{"compound": "Zr₄FeNiAs₂", "space_group": "Pm, #6", "method": "r2SCAN+rVV10", "electronic density of states near the Fermi level (within about 0.4 eV) [states/eV per atom]": 0.722}